Ta3W2Mo in P2/m by EAM (force field) → volume 17 Å³ per atom
Y3ScAg2 in P4/mmm, no. 123 by LDA → density of states within about 0.2 eV of the Fermi level 1.072 states/eV per atom
Ta2WMn(1 1 0) surface in Fm-3m, no. 225, slab thickness = 11.1 Å by LDA → density of states within about 0.2 eV of the Fermi level 0.874 states/eV per atom, spin polarisation near the Fermi level 3.70 %, largest spin moment on one atom 1.751 μB
Al2AsSb in P3m1, no. 156, neutral arsenic vacancy (site 2 of 2), 32-atom simulation cell, with respect to the elemental phases by r2SCAN+D3(BJ)-ATM → formation energy 4.4 eV
D0c Pt3Al, antimony substitutional on platinum (site 1 of 2), 1 in every 24 substituted by PET-OMat-S (machine-learned potential) → substitution energy 0.6 eV
Ca2PbSnO6 in P21/c by SevenNet-0+D3(BJ) (machine-learned potential) → lowest optical phonon at the zone centre (negative if imaginary) 64.34 cm⁻¹
Sr3MnNi2O9 in P-3m1, no. 164 by r2SCAN → volume 11 Å³ per atom
Au6AgIn3(0 1 0) surface in P2_1/m, no. 11, slab thickness = 4.6 Å by PET-OMAD-S (machine-learned potential) → surface energy 0.8 J/m²